compound  symmetry  theory  remark  result
Hf2SiGe  Pmmm, No. 47  DFT-r2SCAN  doubtful  mean Fermi velocity 4.999 10⁵ m/s
ZrWS4  P-6m2, No. 187  GFN1-xTB (tight binding)  doubtful: it relaxed to a cell whose proportions differ from the given one's by over 8%  lowest optical phonon at the zone centre (negative if imaginary) 23.73 cm⁻¹